According to r2SCAN, O at the Σ11 (113)[1-10] symmetric tilt grain boundary in fcc Al (interstitial, 2.52 solute atoms per nm²) has a minimum O–Al separation of 1.85 angstrom and an expansion normal to the boundary relative to the clean boundary of 0.11 angstrom.